Crystal & Space group & System & Method & Calculated bandgap energy [eV] \\
\hline
β-Br$_3$Ti & P6$_3$/mcm & under biaxial strain of +3.6% in the (0001) plane, other dimensions fixed & LDA & 0.00 \\
TiWVN3 & Imm2 & - & GGA-PBEsol & 0.00 \\